Calculated properties

With TASK on r2SCAN geometries, we obtain for ZnTe:N (F-43m, N_N = 2.8×10²⁰ cm⁻³, 1.56% of Te sites) (periodic doping, neutral charge state, lattice vectors held at pristine r2SCAN+rVV10 values, SOC off) (remark: the same calculation in HSE06 missed its lab check) an optical effective mass of the holes of 0.527 m_e and a unscreened plasma energy of 0.853 eV.